[rev-vdW-DF2] Ru(C2H5)Cp adsorbed on Ru(0001): d_min(Ru_ads-Ru_surf) = 2.49 angstrom, shortest C–Ru bond length between adsorbate and surface = 2.27 angstrom, shortest H–Ru bond length between adsorbate and surface = 1.78 angstrom, longest Ru-C bond length in the adsorbate = 2.32 angstrom, intra-adsorbate C–H bond length = 1.25 angstrom, maximum C-C bond length within the adsorbate = 1.53 angstrom
[HSE06 ΔSCF on r2SCAN+rVV10 geometries] Si(100)-(2×1) with every dimer capped by one OH and one H, the OH groups aligned on one side of the row, C atom (in C11H24N3Zr; bonded to H, 2 C and Zr; one of 5 alike) of reacted ZrCp(NMe2)3 (turned into C11H24N3Zr (with H from the slab, on O)), θ = 0.85 nm⁻² (remark: not checked against measurements; other products may be lower): core-level C 1s binding-energy shift (relative to C bonded to H, 2 C and Zr in gaseous ZrCp(NMe2)3) = -0.35 eV
[ωB97M-V//ωB97X-D3(BJ)] polar dissociation of an isolated CoCl2 molecule to CoCl⁺ and Cl⁻ by electron impact (remark: not checked against measurements): thermodynamic threshold energy at 0 K = 9.32 eV
[CCSD(T)//ωB97X-D3(BJ)] OH⁻ formation from gaseous CoO(OH)2 by electron-induced ion-pair dissociation, leaving CoO(OH)⁺ (remark: not checked against measurements; some of this molecule's thresholds have a large triples correction; a ground state's spin is unsure): thermodynamic threshold energy at 0 K = 11.32 eV
[HSE06 (relaxed in HSE06) + transition-state theory with r2SCAN prefactors] amorphous gallium zinc oxide (Ga:Zn = 1:5 in atomic ratio) with interstitial hydrogen, 150-atom supercell, sample 4 (remark: a learned potential made the glass; the activation energy is too high, to judge by measurements): log₁₀(D / cm² s⁻¹) in charge state +1 at 100 °C = -15.5, log₁₀(D / cm² s⁻¹) in charge state +1 at 200 °C = -12.6, log₁₀(D / cm² s⁻¹) in charge state +1 at 300 °C = -10.7, log₁₀(D / cm² s⁻¹) in charge state +1 at 400 °C = -9.3
[HISS] regular Hf-O bond near the a-HfO2/a-In2O3 interface, 2.0 Å into the amorphous HfO2 from interface 1, total charge 0, reaction: Hf-O + H2 → Hf-H + H-O (remark: one path at one site in one model; an end point may not be fully relaxed; more than one step, with one saddle converged; not checked against measurements): energy at the top of the minimum-energy path relative to the unreacted neutral site and isolated H2 = 1.60 eV
[transition-state theory on r2SCAN+rVV10] amorphous SiO2 with 4.1 OH/nm², reaction O-H* + ZrCl4 → O-ZrCl3* + HCl at a full inhibitor layer of (dimethylamino)trimethylsilane (bound by SiMe3(NMe2) + H* → SiC3H9* + C2H7N; 2.8 per nm²), less one molecule per cell,, 1.45 nm² supercell, gas pressure 10 Pa (remark: not checked against measurements; one patch of a glass that a learned potential made; the slab has a lower form; with estimated vibrations): log10 of the first-order rate constant for desorption of the gaseous product in s⁻¹ at 250 °C = 11.4, log10 of the reactive sticking coefficient at 250 °C = -1.9
[PBEsol on HSE06 geometries] 4H-silicon carbide (#186), chromium on the silicon site, 4H polytype, charge -1, spin 3/2, on the quasi-cubic site of Si, about Cs symmetry, nucleus: Cr with 4 C at 2.00 to 2.03 Å, part of the defect and with the most spin (remark: not checked against measurements): ⁵³Cr quadrupole coupling constant = 24.4 MHz